DFT results

rosiaite-type calcium metaantimonate by DFT-r2SCAN → formation energy -2.1 eV/atom